First-principles data

AlGa2Nb3N8 [Pm]; DFT (PBE); mean bond length at the Ga site for 4-fold coordination 1.967 Å; mean bond length at the Al site for 4-fold coordination 1.900 Å
ordered Ta0.25Nb0.75(110) slab [Fm-3m], 4.6 Å slab; DFT (PBEsol); density of states N(E) averaged over approximately EF ± 0.2 eV 1.303 states/eV per atom